DFT results

We ran r2SCAN meta-GGA on α-Sr2GeN2 and found that its rms displacement at 298 K (Sr, c) is 0.086 Å, its rms displacement at 298 K (Sr, perpendicular to c) is 0.085 Å, its rms displacement at 298 K (Ge, c) is 0.097 Å, its rms displacement at 298 K (Ge, perpendicular to c) is 0.077 Å, its rms displacement at 298 K (N, c) is 0.100 Å and its rms displacement at 298 K (N, perpendicular to c) is 0.087 Å.

We ran r2SCAN meta-GGA on La2BiInO7 [Imma] and found that its rms displacement at 298 K (La, a) is 0.070 Å, its rms displacement at 298 K (La, b) is 0.077 Å, its rms displacement at 298 K (La, c) is 0.074 Å, its rms displacement at 298 K (Bi, a) is 0.055 Å, its rms displacement at 298 K (Bi, b) is 0.056 Å and its rms displacement at 298 K (Bi, c) is 0.057 Å.

We ran r2SCAN meta-GGA on YbCl2 [Pbca] and found that its rms displacement at 298 K (Yb, a) is 0.115 Å, its rms displacement at 298 K (Yb, b) is 0.114 Å, its rms displacement at 298 K (Yb, c) is 0.107 Å, its rms displacement at 298 K (Cl, a) is 0.129 Å, its rms displacement at 298 K (Cl, b) is 0.126 Å and its rms displacement at 298 K (Cl, c) is 0.120 Å.

We ran r2SCAN meta-GGA on Sr2Cu2O5 [Pbam] and found that its rms displacement at 298 K (Sr, a) is 0.081 Å, its rms displacement at 298 K (Sr, b) is 0.082 Å, its rms displacement at 298 K (Sr, c) is 0.070 Å, its rms displacement at 298 K (Cu, a) is 0.066 Å, its rms displacement at 298 K (Cu, b) is 0.070 Å and its rms displacement at 298 K (Cu, c) is 0.063 Å.

We ran r2SCAN+U on Na2NiF5 [C2/c] and found that its rms displacement at 298 K (Na, a) is 0.128 Å, its rms displacement at 298 K (Na, b) is 0.139 Å, its rms displacement at 298 K (Na, c) is 0.139 Å, its rms displacement at 298 K (Ni, a) is 0.099 Å, its rms displacement at 298 K (Ni, b) is 0.094 Å and its rms displacement at 298 K (Ni, c) is 0.095 Å.

We ran r2SCAN+U on orthorhombic GdCrO3 and found that its rms displacement at 298 K (Gd, a) is 0.062 Å, its rms displacement at 298 K (Gd, b) is 0.064 Å, its rms displacement at 298 K (Gd, c) is 0.065 Å, its rms displacement at 298 K (Cr, a) is 0.053 Å, its rms displacement at 298 K (Cr, b) is 0.052 Å and its rms displacement at 298 K (Cr, c) is 0.053 Å.

We ran r2SCAN+rVV10 on C3H6LiO7P [P-1] and found that its rms displacement at 298 K (O, a) is 0.153 Å, its rms displacement at 298 K (O, b) is 0.132 Å and its rms displacement at 298 K (O, c) is 0.172 Å.

When Nb7Co6 [R-3m] is calculated with r2SCAN meta-GGA, the rms displacement at 298 K (Nb, c) is 0.068 Å, the rms displacement at 298 K (Nb, perpendicular to c) is 0.069 Å, the rms displacement at 298 K (Co, c) is 0.074 Å and the rms displacement at 298 K (Co, perpendicular to c) is 0.066 Å.

When BaIn2Te4 [Cccm] is calculated with r2SCAN+rVV10, the rms displacement at 298 K (Ba, a) is 0.155 Å, the rms displacement at 298 K (Ba, b) is 0.122 Å, the rms displacement at 298 K (Ba, c) is 0.123 Å, the rms displacement at 298 K (In, a) is 0.107 Å, the rms displacement at 298 K (In, b) is 0.140 Å and the rms displacement at 298 K (In, c) is 0.145 Å.

When Cu2FeAlO4 [P-3m1] is calculated with r2SCAN+U, the rms displacement at 298 K (O, c) is 0.062 Å and the rms displacement at 298 K (O, perpendicular to c) is 0.071 Å.

We ran r2SCAN+rVV10 on Ca6TeSe5 [C2/m] and found that its rms displacement at 298 K (Ca, a) is 0.098 Å, its rms displacement at 298 K (Ca, b) is 0.098 Å, its rms displacement at 298 K (Ca, c) is 0.098 Å, its rms displacement at 298 K (Te, a) is 0.089 Å, its rms displacement at 298 K (Te, b) is 0.090 Å and its rms displacement at 298 K (Te, c) is 0.090 Å.

We ran r2SCAN+U on ScCrV2O6 [P1] and found that its rms displacement at 298 K (V, a) is 0.059 Å, its rms displacement at 298 K (V, b) is 0.059 Å, its rms displacement at 298 K (V, c) is 0.059 Å, its rms displacement at 298 K (O, a) is 0.069 Å, its rms displacement at 298 K (O, b) is 0.068 Å and its rms displacement at 298 K (O, c) is 0.071 Å.

When Cs2AlP3O10 [P2_1/c] is calculated with r2SCAN meta-GGA, the rms displacement at 298 K (P, a) is 0.096 Å, the rms displacement at 298 K (P, b) is 0.102 Å, the rms displacement at 298 K (P, c) is 0.088 Å, the rms displacement at 298 K (O, a) is 0.127 Å, the rms displacement at 298 K (O, b) is 0.128 Å and the rms displacement at 298 K (O, c) is 0.114 Å.

When NiPdGe [P4/nmm] is calculated with r2SCAN meta-GGA, the rms displacement at 298 K (Ni, c) is 0.077 Å, the rms displacement at 298 K (Ni, perpendicular to c) is 0.072 Å, the rms displacement at 298 K (Pd, c) is 0.072 Å, the rms displacement at 298 K (Pd, perpendicular to c) is 0.090 Å, the rms displacement at 298 K (Ge, c) is 0.066 Å and the rms displacement at 298 K (Ge, perpendicular to c) is 0.078 Å.

When K3MnCrO8 [R3m] is calculated with r2SCAN meta-GGA, the rms displacement at 298 K (K, c) is 0.125 Å, the rms displacement at 298 K (K, perpendicular to c) is 0.167 Å, the rms displacement at 298 K (Mn, c) is 0.108 Å, the rms displacement at 298 K (Mn, perpendicular to c) is 0.129 Å, the rms displacement at 298 K (Cr, c) is 0.107 Å and the rms displacement at 298 K (Cr, perpendicular to c) is 0.112 Å.

When La3NiPd2Sn3 [P-62m] is calculated with r2SCAN meta-GGA, the rms displacement at 298 K (La, c) is 0.083 Å, the rms displacement at 298 K (La, perpendicular to c) is 0.086 Å, the rms displacement at 298 K (Ni, c) is 0.084 Å, the rms displacement at 298 K (Ni, perpendicular to c) is 0.107 Å, the rms displacement at 298 K (Pd, c) is 0.102 Å and the rms displacement at 298 K (Pd, perpendicular to c) is 0.105 Å.